Computed values

rev-vdW-DF2 gives a bilayer of α-In2Se3-type In2S3 (fourfold side up) on α-In2Se3-type In2S3 (fourfold side down) sliding from AbBcA BcAaB to AbBcA CaBbC stacking (site letters run upward through the stack, cations lowercase and anions uppercase) (remark: not checked against measurements) a peak interlayer shear stress (out of AbBcA BcAaB stacking) of 416 MPa.
r2SCAN on HSE06 geometries gives the aluminum-phosphorus pair (Al_Si–P_Si) in N2OSi2 (Cmc2_1, no. 36) (charge +1, spin 1/2, about C1 symmetry, nucleus: Al with 1 O at 1.74 Å and 3 N at 1.79 to 1.92 Å, part of the defect, 1.92 Å from the atom with the most spin) (remark: the isotropic part lacks core polarization) an isotropic ²⁷Al hyperfine coupling a of -21.5 MHz and an axial ²⁷Al hyperfine coupling b (A∥ = a + 2b) of 0.45 MHz.
r2SCAN predicts that Zn diffusion in bulk hcp Ru (remark: this method missed its lab check) has an energy of the substitutional Zn above the most stable state of Zn there of 0.00 eV and an energy of the pair of substitutional Zn and a vacancy on Ru sites above the most stable state of Zn there of 2.55 eV.
BEEF-vdW on rev-vdW-DF2 geometries gives an ordered monolayer of the alkene C10H20 (C-H* + R-CH=CH2 → C-CH2CH2R*, R = octyl) on H-covered diamond(111) with one H per top C site (Γ = 3.65 molecules nm⁻², 1/cell) (remark: not checked against measurements) a reaction energy per molecule (from the uncoated surface and the gas, negative if favourable) of -0.40 eV.